DFT results

Q: What does RPBE on rescaled r2SCAN geometries give for chlorine interstitial migration in CoSi (cobalt monosilicide) (space group P2_13, no. 198) (remark: not checked against measurements; the small cell strains the interstitial, raising its energy; the small cell strains the saddle, raising its energy; an unconverged hop may be higher; a lower path may have been missed)?
A: The migration energy for three-dimensional diffusion excluding zero-point energy is 0.57 eV and the ZPE-corrected 3D migration barrier (ZPE from r2SCAN) is 0.55 eV.

Task: estimate the PBEsol on rescaled r2SCAN geometries result for phosphorus interstitial migration in TiAlN2 (space group I4_1/amd, no. 141) (at rest P takes a site of N and pushes that atom out) (remark: not checked against measurements; the small cell strains the interstitial, raising its energy; the small cell strains the saddle, raising its energy).
Answer: migration energy for three-dimensional diffusion excluding zero-point energy 2.03 eV and ZPE-corrected 3D migration barrier (ZPE from r2SCAN) 2.01 eV

Q: What does r²SCAN give for chlorine interstitial migration in TiC (titanium carbide) (space group Fm-3m, no. 225) (at rest Cl takes a site of C and pushes that atom out) (remark: not checked against measurements; the lowest interstitial has a host atom off its site, which may take a high barrier to reach; the small cell strains the saddle, raising its energy; a lower path may have been missed)?
A: The migration energy for three-dimensional diffusion excluding zero-point energy is 5.98 eV and the 3D migration energy barrier E_m with zero-point correction is 5.96 eV.

Task: estimate the r2SCAN+rVV10 on rescaled r2SCAN geometries result for argon interstitial migration in Ti2N (dititanium nitride) (space group P4_2/mnm, no. 136) (remark: not checked against measurements; in at least one functional the barrier is too small to resolve).
Answer: migration energy for three-dimensional diffusion excluding zero-point energy 2.62 eV and ZPE-corrected 3D migration barrier (ZPE from r2SCAN) 2.61 eV

Task: estimate the r2SCAN+rVV10 on rescaled r2SCAN geometries result for fluorine interstitial migration in TiTaN2 (space group I4_1/amd, no. 141) (remark: not checked against measurements; the real crystal is probably full of vacancies, unlike this ideal one).
Answer: migration energy for three-dimensional diffusion excluding zero-point energy 1.05 eV and ZPE-corrected 3D migration barrier (ZPE from r2SCAN) 1.05 eV

Q: What does PBEsol on rescaled r2SCAN geometries give for sulfur interstitial migration in Al (aluminum) (space group Fm-3m, no. 225) (remark: not checked against measurements; the barrier differs much at the rougher settings that chose the path)?
A: The migration energy for three-dimensional diffusion excluding zero-point energy is 0.39 eV and the ZPE-corrected 3D migration barrier (ZPE from r2SCAN) is 0.36 eV.

Task: estimate the r²SCAN result for fluorine interstitial migration in Ti2AlN (space group P6_3/mmc, no. 194) (remark: not checked against measurements).
Answer: migration energy for three-dimensional diffusion excluding zero-point energy 5.28 eV and 3D migration energy barrier E_m with zero-point correction 5.29 eV

Task: estimate the RPBE on rescaled r2SCAN geometries result for I migration by the interstitial mechanism in IrO2 (space group P42/mnm) (remark: not checked against measurements; the small cell strains the interstitial, raising its energy; in at least one functional the barrier is too small to resolve; reaching this path from the most stable site may cost more).
Answer: migration energy for three-dimensional diffusion excluding zero-point energy 1.53 eV and ZPE-corrected 3D migration barrier (ZPE from r2SCAN) 1.51 eV

Q: What does r2SCAN+rVV10 on rescaled r2SCAN geometries give for oxygen interstitial migration in NbC (niobium monocarbide) (space group Fm-3m, no. 225) (at rest O takes a site of C and pushes that atom out) (remark: not checked against measurements; reaching this path from the most stable site may cost more)?
A: The migration energy for three-dimensional diffusion excluding zero-point energy is 1.35 eV and the ZPE-corrected 3D migration barrier (ZPE from r2SCAN) is 1.36 eV.

Task: estimate the r²SCAN result for iodine interstitial migration in TiSi2 (titanium disilicide) (space group Cmcm, no. 63) (at rest I takes a site of Si and pushes that atom out) (remark: not checked against measurements; the lowest interstitial has a host atom off its site, which may take a high barrier to reach; the small cell strains the interstitial, raising its energy; the small cell strains the saddle, raising its energy; a lower path may have been missed; reaching this path from the most stable site may cost more).
Answer: migration energy for three-dimensional diffusion excluding zero-point energy 3.32 eV and 3D migration energy barrier E_m with zero-point correction 3.32 eV

Q: What does PBEsol on rescaled r2SCAN geometries give for nitrogen interstitial migration in TaSi2 (tantalum disilicide) (space group P6_222, no. 180) (remark: not checked against measurements; a lower path may have been missed)?
A: The migration energy for three-dimensional diffusion excluding zero-point energy is 1.06 eV and the ZPE-corrected 3D migration barrier (ZPE from r2SCAN) is 1.02 eV.

Q: What does RPBE on rescaled r2SCAN geometries give for boron interstitial migration in PtAl2 (platinum dialuminide) (space group Fm-3m, no. 225) (at rest B takes a site of Pt and pushes that atom out) (remark: not checked against measurements; the lowest interstitial has a host atom off its site, which may take a high barrier to reach; in the undisturbed crystal it would dissolve less, bind to vacancies much more strongly and perhaps move faster; reaching this path from the most stable site may cost more)?
A: The migration energy for three-dimensional diffusion excluding zero-point energy is 1.15 eV and the ZPE-corrected 3D migration barrier (ZPE from r2SCAN) is 1.18 eV.

Task: estimate the PBEsol on rescaled r2SCAN geometries result for chlorine interstitial migration in RhSi (rhodium silicide) (space group Pnma, no. 62) (at rest Cl takes a site of Si and pushes that atom out) (remark: not checked against measurements; the small cell strains the saddle, raising its energy; the barrier for three-dimensional diffusion is at rougher settings; one hop wasn't confirmed by a DFT saddle, so a barrier may be higher).
Answer: migration energy for three-dimensional diffusion excluding zero-point energy 1.61 eV and ZPE-corrected 3D migration barrier (ZPE from r2SCAN) 1.60 eV